Calculated properties

decomposition of surface-bound MoI<sub>4</sub> to surface-bound MoI<sub>3</sub> and I on Mo(110) with 3.6 coadsorbed C<sub>2</sub>H<sub>5</sub> per nm², slab area 1.12 × 10⁻¹⁴ cm² per cell by RPBE//rev-vdW-DF2 (remark: the barrier may be too high, as the path starts above the reactants' lowest state; the saddle has no imaginary mode on a rigid slab; the layer rearranges into a higher form than its reference, and a lower one may exist) → transition-state energy relative to the gas-phase reactant -2.08 eV
the reaction HCOOH* → CHOH* + O* on Ru(0001) precovered with 1.3 chd per nm², 1.59 nm² cell, chd: 1,3-cyclohexadiene by r2SCAN+rVV10//rev-vdW-DF2 (remark: the same calculation in rev-vdW-DF2 missed its lab check on clean surfaces' barriers; the search may have missed a lower arrangement of the layer; any barrier to entering the layer is left out) → transition-state energy relative to the gas-phase reactant -0.27 eV
the reaction Ir(MeCp)(chd)* → Ir(chd)* + (MeCp)* on Ir(211) precovered with 7.7 NH per nm², 1.82 nm² cell, chd: 1,3-cyclohexadiene by rev-vdW-DF2 (remark: this method missed its lab check on clean surfaces' barriers; the barrier may be far too high, as the path may not begin at the reactant's lowest pose) → transition-state energy relative to the gas-phase reactant -1.14 eV
the reaction TiCpCl3* → Ti(cyclo[CCHCHCHCH])Cl3* + H* on Si-terminated C54-TiSi2(111) precovered with 17.6 Ti per nm², 1.36 nm² cell by RPBE//rev-vdW-DF2 (remark: only an estimate, as no saddle converged; further bonds break past the saddle) → transition-state energy relative to the gas-phase reactant -2.11 eV
SiH<sub>3</sub>N(CH<sub>3</sub>)<sub>2</sub>* → N(CH<sub>3</sub>)<sub>2</sub>* + SiH<sub>3</sub>* on the (111) face of NiSi, Ni/Si-terminated, with 1.7 CH<sub>2</sub>CHCH<sub>2</sub> nm⁻² preadsorbed, slab area 1.16 × 10⁻¹⁴ cm² per cell by RPBE//rev-vdW-DF2 → transition-state energy relative to the gas-phase reactant 0.53 eV
reaction Ru(dmbd)(CO)3* → Ru(CO)3* + dmbd* on Al-terminated RuAl(100) precovered with 4.3 C2H5 per nm², 1.61 nm² cell, dmbd: 2,3-dimethylbutadiene by RPBE//rev-vdW-DF2 (remark: a lower path may have been missed; DFT didn't follow the whole path) → transition-state energy relative to the gas-phase reactant 3.18 eV
reaction Co(acac)3* → Co(acac)2* + acac* on Co/Si-terminated CoSi(100) precovered with 14.1 Si per nm², 1.56 nm² cell, acac: acetylacetonate by optB88-vdW//rev-vdW-DF2 (remark: the same calculation in rev-vdW-DF2 missed its lab check on clean surfaces' barriers) → transition-state energy relative to the gas-phase reactant -1.02 eV
the reaction AlH3(N(CH3)3)* → AlH2(N(CH3)3)* + H* on Rh(111) precovered with 2.5 Me-amd per nm², 1.57 nm² cell, Me-amd: N,N'-dimethylacetamidinate by rev-vdW-DF2 (remark: this method missed its lab check on clean surfaces' barriers) → transition-state energy relative to the gas-phase reactant -3.09 eV